Crystal; Case; Method; Intrinsic atomic orbital charge on Hf [e]; Intrinsic atomic orbital charge on the L-malate ligand [e]; Mean intrinsic atomic orbital charge per water ligand [e]; Intrinsic atomic orbital charge on the hydroxide ligand [e]; Intrinsic atomic orbital charge on the most positive H [e]
[Hf(C4H3O5)(OH)(H2O)3] species in an aqueous medium; "distorted capped octahedral, singlet, ligand bound by 1 alcohol O and 2 carboxyl O; ligand, in any protonation state: L-malate"; ωB97M-V/SMD//B3LYP-D4 with no outer waters; 1.74; -1.88; 0.21; -0.49; 0.447